{"formula": "ordered In0.25Al0.75P", "sg": "P-43m", "case": "iron interstitial, ordered alloy", "xc": "hybrid DFT (HSE06)", "remark": "a lower state may be missing; less sure for a partly filled d or f shell; the host's gap may be too narrow; this method missed its lab check", "(+1/+2) level relative to the valence band maximum [eV]": 0.83, "(+1/+2) level's depth below the conduction band minimum [eV]": 1.57, "(0/+1) level relative to the valence band maximum [eV]": 2.02, "(0/+1) level's depth below the conduction band minimum [eV]": 0.38}
{"formula": "otherwise H-covered Si(110)", "case": "band of the antisymmetric C-H stretch of CH3 bonded to Ga (4 modes per cell) at the reacting site after the step Ga(CH3)3(g) → Ga(CH3)2* + CH3* (at two bonded surface atoms (bare Si and bare Si)), 1.3 nm² cell", "xc": "DFT-PBEsol", "remark": "not checked against measurements; the product may have lower forms; rough, from few k-points", "sum of the two in-plane components of the infrared intensity per cell [km/mol]": 33}
{"formula": "isolated Ti atom adsorbed on graphene at +3% biaxial strain", "xc": "transition-state theory on PBEsol with r2SCAN+rVV10's prefactor", "remark": "the same calculation in r2SCAN+rVV10 missed its lab check on barriers; a closer site of lower spin may have been missed", "adatom hop rate per path along the easy diffusion direction at 25 °C [s⁻¹]": 1.2, "adatom hop rate per path along the easy diffusion direction at 100 °C [s⁻¹]": 600, "adatom hop rate per path along the easy diffusion direction at 250 °C [s⁻¹]": 730000, "adatom hop rate per path along the easy diffusion direction at 400 °C [s⁻¹]": 3.7e+07}
{"formula": "B replacing Si at the coincidence heterointerface of the tetragonal polymorph of WSi2, (110) face, and the Ta-terminated (0001) face of WC-prototype TaN", "case": "solute replacing the most open Si atom, one per 0.71 nm², 4:9 surface-cell coincidence, 0.2° rotation, strain on TaN 3.1% and 2.3%", "xc": "DFT (r2SCAN)", "remark": "not checked against measurements; an idealized interface, with no sites tried inside the TaN; the solute relaxes over 1 Å off that site", "impurity segregation energy with respect to a substitutional lattice site in bulk WSi2 (negative if bound) [eV]": -0.52}
{"formula": "wurtzite GaN", "case": "arsenic–nitrogen complex (As_N–N_i), spin state with total moment 1 μB for defect charge +2 and 0 μB for defect charge +1", "xc": "HISS", "remark": "it has rearranged away from the named sites; one charge is never the lowest (negative U); the pair isn't bound at some charges; such values missed their lab check", "Franck–Condon energy E_FC in final charge state +2, from the ground-state geometry of initial charge state +1 [eV]": 0.65, "Huang–Rhys factor in charge state +2, starting from the geometry of charge state +1": 16, "ħΩ (charge +2, +2/+1 configuration coordinate) [meV]": 34, "Franck–Condon energy E_FC in final charge state +1, from the ground-state geometry of initial charge state +2 [eV]": 0.69, "Huang–Rhys factor in charge state +1, starting from the geometry of charge state +2": 18, "ħΩ (charge +1, +2/+1 configuration coordinate) [meV]": 34}
{"formula": "zero-bias junction of FE HfO2(001) (Pca2_1) with Ti-terminated TiN(111) on both sides", "case": "8 cation planes thick, rock-salt TiN strained to fit the film, abrupt single-domain model, polarization counted from cubic fluorite, with 1 O added for each outermost cation at its top interface, polarized away from the top interface, planes counted from the interface that the polarization points away from", "xc": "r2SCAN+rVV10", "remark": "not checked against measurements", "LDOS at E_F (cation plane 1) [per eV per cation]": 0.023, "LDOS at E_F (cation plane 2) [per eV per cation]": 0.0013, "LDOS at E_F (cation plane 3) [per eV per cation]": 0.00012, "LDOS at E_F (cation plane 4) [per eV per cation]": 2.1e-05, "LDOS at E_F (cation plane 5) [per eV per cation]": 0.00012, "LDOS at E_F (cation plane 6) [per eV per cation]": 0.0015}
{"formula": "gas-phase dissociation CrO2Et2 → Cr(O)Et2 + O", "xc": "CCSD(T)//ωB97X-D3(BJ)", "remark": "not checked against measurements; some of this molecule's thresholds have a large triples correction", "bond dissociation energy at 0 K [eV]": 5.77}
{"formula": "lanthanum interstitial in amorphous Ru50Zr50", "case": "optimized from starting points in the largest free-volume pockets, avg. over sites", "xc": "DFT (r2SCAN)", "remark": "not checked against measurements; a learned potential made the glass", "E_sol (ref. bulk La) [eV]": 1.29, "solution energy at the transition state of the lowest-barrier hop (bulk La reference) [eV]": 2.63}